Simulation summary

compound  symmetry  system  theory  Λ_median of heat-carrying phonons [nm]  median heat-carrier speed [km s⁻¹]  median relaxation time τ of the heat carriers [ps]
K2Te2O5  P21/c, monoclinic  T = 300 K  DFT-r2SCAN  13  1.8  6.4
Sr2FeScO5  Cmc21, orthorhombic  T = 600 K  r²SCAN+U  8.8  2.9  2.9
BaSnS3  Pnma, orthorhombic  T = 600 K  r²SCAN+rVV10  16  2.3  6.6
Ti3SnO8  P2, monoclinic  T = 300 K  DFT-r2SCAN  40  3.8  8.7
α-MnSO4  -  T = 600 K  r²SCAN+U  4.5  2.9  1.4
Dy3(SeO3)4F  P63mc  at 300 K  DFT-r2SCAN  18  2.3  6.5
MgPtO3  R3c  at 600 K  DFT-r2SCAN  49  3.3  14
Ba6PdS5  C2/m, monoclinic  T = 600 K  r²SCAN+rVV10  36  1.9  18
Cr2S3  P21/m, monoclinic  T = 300 K  DFT-r2SCAN  65  3.1  18
Ca3Mn2Si4O14  C2/c, monoclinic  T = 600 K  r²SCAN+U  1.5  2.3  0.69
La2CoGaO6  R-3, rhombohedral  T = 300 K  r²SCAN+U  5.0  2.6  2.4
CuMg(SO4)2  P21/c, monoclinic  T = 300 K  DFT-r2SCAN  22  2.8  8.0